At the LAK on r²SCAN geometries level, an O atom (bonded to 1 Ga and 2 Zn; 3.08 Å from the defect) at an O vacancy holding one H (charge +1; as H on metal; the missing O was bonded to 2 In and 2 Ga; nearest metals Ga at 1.9 Å, In at 2.2 Å, Ga at 2.6 Å, In at 2.8 Å and In at 3.5 Å) in a-InGaZnO₄ obtained at a quenching rate of 270 K ps⁻¹ (remark: such values missed their lab check; a learned potential made the glass; the sign means little, as η is near 1) shows a C_Q (e²qQ/h) of ¹⁷O of -3.57 MHz.